First-principles data

crystal, space group, system, method, remark, result
CoVSe4, Cmmm, P = 10 GPa, DFT-LDA, -, cell parameter a 7.650 Å; b-axis length 7.811 Å; unit cell dimension c 3.370 Å; mass density 7.021 g cm⁻³; ⟨dNN⟩ 2.270 Å; minimum first-shell distance around Se 2.259 Å
half-Heusler YNiBi, F-43m, -, DFT (PBE), -, bulk modulus 80 GPa
ZrSiGe2, P3m1, -, DFT (PBE), -, average volume per atom 21.0 Å^3/atom
WMoS3Se, P3m1, "-4.5% uniaxial strain along [0001], other dimensions held", DFT (PBE), -, calculated direct band gap 1.119 eV
Zn4GeSiO8, I-4, "uniaxial [110] strain of +2%, laterally clamped", PW91, -, calculated direct band gap 2.247 eV
SrCaZr2O6, P4/mmm, -, PBE+U, doubtful, direction-averaged hole mass mh (harmonic mean) 1.283 m₀
IrCo5, C2/m, "+1.5% uniaxial strain along [100], other dimensions held", LDA (VWN), -, calculated electronic band gap 0.00 eV
In2Ga2SSe3, P3m1, -, PBE+D3(BJ), -, formation energy from the elements -0.52 eV per atom